DFT results

TaVN2 in #174, uniaxial strain ∥ [1-100]: +0.75% by r²SCAN (remark: doubtful) → density of states within about 0.4 eV of the Fermi energy 0.275 states/eV per atom